First-principles data

LMBJ predicts that MnGe$_3$SSe$_3$ (Cm) (remark: not the ground state; doubtful) has a CBM effective mass of 0.22 m_0.
MS1 predicts that Mn$_3$Co$_4$ (I4mm) has a total magnetic moment per atom of 2.6 μ_B/atom.